Calculated properties

MACE-MPA-0+D3(BJ) (machine-learned potential) predicts that Ba2GaTaO6 (Fm-3m) (remark: without LO-TO splitting) has a top optical phonon of 764 cm-1. r2SCAN meta-GGA gives potassium gallium selenide (KGaSe2) (#15) ((001)-plane biaxial strain: +2.4%) (remark: without LO-TO splitting) a top optical phonon of 285 cm-1. DFT (PBEsol) predicts that ordered LiBr0.2I0.8 (#139) (remark: without LO-TO splitting) has a top optical phonon of 320 cm-1. PET-OMat-S+D3(BJ) (machine-learned potential) gives titanium dichloride (#160) (remark: without LO-TO splitting) a top optical phonon of 393 cm-1.